DFT results

1. bare a-Al2O3, surface Al atom (bonded to 4 O; 2.4 Å below the adsorbate-free surface's top heavy atom) beside intact adsorbed ZnEt2, at a coverage of 0.90/nm²: PBEsol ΔSCF on r²SCAN+rVV10 geometries (remark: its lab check passed, but had no case like this; one small patch, and a learned potential made the glass; its calibration, in a metal, may not carry over; at best metastable, as a reacted form is lower; a bond of the surface opens) Al 2p3/2 binding energy (referenced to the vacuum level of the adsorbate-free surface, calibrated to one measured line) 79.91 eV
2. clean (10-10)-oriented AlN surface, surface Al atom (bonded to H and 3 N; level with the adsorbate-free surface's top heavy atom) beside intact adsorbed SiHCl3, at a coverage of 1.08/nm²: r²SCAN ΔSCF on r²SCAN+rVV10 geometries (remark: its lab check passed, but had no case like this; partly dissociated, with a bond stretched by over 18%; its calibration, in a metal, may not carry over; at best metastable, as a reacted form is lower) Al 2p3/2 binding energy (referenced to the vacuum level of the adsorbate-free surface, calibrated to one measured line) 78.72 eV